crystal	space group	system	method	remark	refr. index	optical birefringence	experiment
rock-salt lead(II) selenide	-	-	r2SCAN meta-GGA	of the electrons alone, at long wavelengths	4.13	0.000	refractive index = 4.6 (at 3000 nm)
trinickel diborate kotoite	-	DFT+U geometry obtained with the r2SCAN functional	r²SCAN+U with independent particles and r²SCAN+U's gap, at long wavelengths	-	1.94	0.0393	-
alpha-zinc molybdenum oxide	-	-	DFT-LDA	of the electrons alone, at long wavelengths	1.98	0.0759	-
rock-salt calcium sulphide	Fm-3m, No. 225	-	BLYP	of the electrons alone, at long wavelengths	2.19	0.000	-